DFT results

formula, space group, functional, elastic constant C33 [GPa], elastic constant C44 [GPa], Poisson's ratio (Voigt–Reuss–Hill average), polycrystalline longitudinal elastic wave velocity vl [km/s], transverse wave speed cT in a polycrystalline solid [km/s], θD from the mean sound velocity [K]
Hf₂GeSiO₈, #82, DFT-PBEsol, 356.3, 83.65, 0.315, 6.850, 3.559, 552.3